DFT results

According to ωB97M-V/C-PCM//B3LYP-D4, the aqueous cleavage of the Si-N bond of Si(OH)3-NHSiH3 (a cluster model of silicon nitride) by acetic acid (3 further explicit waters, etchant at 1 mol/L, associative path) (remark: this method missed its lab check) has a complexation free energy at 25 °C (reactant complex minus separated reactants) of 16.6 kJ/mol, a ΔG of TS1 for Si-O bond formation at 25 °C with respect to the separate reactants of 55.4 kJ/mol, a ΔG$_{IM}$ relative to the sum of the isolated reactants (adduct intermediate, T = 25 °C) of 25.1 kJ/mol, a free energy of the second transition state (Si–N bond breaking) relative to the isolated reactants at 25 °C of 38.2 kJ/mol and a free energy of the product complex with respect to the isolated reactants at 25 °C of 2.9 kJ/mol.

At the ωB97M-V/SMD//B3LYP-D4 level, the aqueous cleavage of the Si-O bond of SiF3-OPO(OH)2 (a cluster model of phosphosilicate glass) by F⁻ (3 further explicit waters, etchant at 1 mol/L, associative path) (remark: this method missed its lab check) shows a complexation free energy at 25 °C (reactant complex minus separated reactants) of -27.8 kJ/mol, a free-energy difference at 25 °C (first intermediate, an adduct, minus separated reactants) of -46.8 kJ/mol, a G$_{rel}$ of the 2nd TS (H transfer, 25 °C, reference: reactants at infinite separation) of -30.9 kJ/mol, a G(INT2, adduct) − G(separated reactants) at 25 °C of -54.4 kJ/mol, a G$_{rel}$ of TS3 (Si–F formation + H transfer, 25 °C, zero at isolated reactants) of -41.6 kJ/mol and a relative Gibbs energy of intermediate 3 (adduct, 25 °C, separated reactants = 0) of -72.1 kJ/mol.

At the r²SCAN-D4/SMD//B3LYP-D4 level, the aqueous cleavage of the Si-O bond of SiF2-O in the ring SiF2O(SiH2O)3 (a cluster model of SiO2) by HF (3 further explicit waters, etchant at 1 mol/L, associative path) (remark: this method missed its lab check) shows a complexation free energy at 25 °C (reactant complex minus separated reactants) of 16.5 kJ/mol, a ΔG at 25 °C from the separated reactants to the first transition state (Si–F bond formation with hydrogen transfer) of 19.0 kJ/mol, a free-energy difference at 25 °C (first intermediate, an adduct, minus separated reactants) of 1.2 kJ/mol, a Gibbs free energy of TS2 (Si–O bond formation) relative to the separated reactants at 25 °C of 39.8 kJ/mol, a G(INT2, adduct) − G(separated reactants) at 25 °C of 28.3 kJ/mol and a relative Gibbs energy of intermediate 3 (adduct, 25 °C, separated reactants = 0) of 27.0 kJ/mol.

At the PBE0-D3(BJ)/SMD//B3LYP-D4 level, aqueous-phase scission of the hafnium–oxygen bond in Hf(OH)$_{3}$-OHf(OH)$_{3}$ (a molecular model for HfO$_{2}$) by the OH⁻ ion (2 further explicit waters, etchant at 1 mol/L, hydrolysis) (remark: this method missed its lab check; includes the metal's uptake of water; the metal may hold too few waters; forms with a further bridge, which can be much lower, were left out) shows a complexation free energy at 25 °C (reactant complex minus separated reactants) of -95.1 kJ/mol, a Gibbs free energy of activation for Hf–O bond cleavage at 25 °C relative to the separated reactants of -44.9 kJ/mol and a free energy of the product complex with respect to the isolated reactants at 25 °C of -59.1 kJ/mol.